wurtzite AlN (space group P63mc), Mg on Al's site next to Sc on Al's site, charge -1, atom: Mg with 4 N at 2.01 to 2.04 Å, part of the defect
functional: r2SCAN ΔSCF
remark: such values missed their lab check, which had only other elements; the frozen core may make Mg's shifts 10 to 20% too large
core-level Mg 2p binding-energy shift (relative to Mg on Al's site at charge -1): 0.02 eV
initial-state part of the Mg 2p shift (relative to Mg on Al's site at charge -1): 0.05 eV
final-state (screening) part of the Mg 2p shift (relative to Mg on Al's site at charge -1): -0.03 eV